With TM, we obtain for CaMnF6 (C2/m) a net spin moment of 0.38 μB per atom. Calculations on monoclinic FePtNi (C2) with HSE03 yield a net spin moment of 1.50 μB per atom. With DFT (LDA), we obtain for monoclinic IrPtCo6Ni2 (Pm) a net spin moment of 1.18 μB per atom. Calculations on rhombohedral Ba2Bi2NiTe2O12 (R-3) with N12-SX yield a net spin moment of 0.11 μB per atom. With DFT-PBEsol, we obtain for the monoclinic PtNi3 (010) surface (C2/m) (3.9 Å thick film) a net spin moment of 0.74 μB per atom. With DFT-PBEsol, we obtain for the orthorhombic iron(III) arsenate (100) surface (Pmn21) (11.6 Å thick film) (remark: not the ground state) a net spin moment of 0.83 μB per atom. Calculations on the rhombohedral PdRuF6 (10-10) surface (R-3) (7.2 Å thick film) with DFT-HSE06 yield a net spin moment of 0.20 μB per atom. Calculations on tetragonal Rb2MoCl4Br2 (I4/mmm) with optPBE-vdW yield a net spin moment of 0.22 μB per atom. With DFT (LDA), we obtain for a sheet of monoclinic VTe2 (C2/m) (1 layer) a net spin moment of 0.34 μB per atom. Calculations on the trigonal Fe2Co3Ga (10-10) surface (P-3m1) (10.3 Å thick film) with DFT-PBEsol yield a net spin moment of 1.58 μB per atom. With rVV10, we obtain for a nanosheet of monoclinic VSn2S5Se (Cm) (2 monolayers) (remark: doubtful: the smearing may have much effect on the result) a net spin moment of 0.11 μB per atom. Calculations on orthorhombic Zr4Co3Rh3Ni6 (Fmmm) with DFT-PBEsol yield a net spin moment of 0.23 μB per atom. With DFT-HSE06, we obtain for the (110) surface of Co2NiGa3 (P4/mmm) (7.9 Å film) a net spin moment of 0.52 μB per atom. With DFT-HSE06, we obtain for the (110) surface of CoPtNi2Al2 (P4mm) (8.0 Å film) a net spin moment of 0.33 μB per atom. With DFT-r2SCAN, we obtain for tetragonal Hf5Co4Zn (P4/mmm) a net spin moment of 0.39 μB per atom. With DFT-r2SCAN, we obtain for hexagonal plutonium(III) bromide (P63/m) a net spin moment of 1.25 μB per atom. With BLYP, we obtain for tetragonal Co3Si (I4/mmm) a net spin moment of 0.64 μB per atom. With DFT-r2SCAN, we obtain for a (101) film of Sr3Co2O4Cl2 (about 8 Å thick, with Mn for the outermost Co) a net spin moment of 0.64 μB per atom. With DFT-HSE06, we obtain for tetragonal U2Rh2In (P4/mbm) a net spin moment of 0.82 μB per atom. With DFT-PBEsol, we obtain for rhombohedral CsNdS2 (R-3m) a net spin moment of 0.75 μB per atom. Calculations on trigonal Ru2CoNi3 (P3m1) with DFT-HSE06 (remark: doubtful: the cells may be in different spin or electronic states, so their differences needn't come from the stated change) yield a net spin moment of 0.81 μB per atom. Calculations on the cubic CrIrAl2 (110) surface (Fm-3m) (8.5 Å thick film) with DFT-PBEsol yield a net spin moment of 0.83 μB per atom. With HSEsol, we obtain for NaHoS2 (R-3m) (remark: not the ground state) a net spin moment of 1.00 μB per atom. Calculations on the monoclinic silver nickel oxide (100) surface (C2/m) (5.2 Å thick film) with DFT-PBEsol yield a net spin moment of 0.24 μB per atom.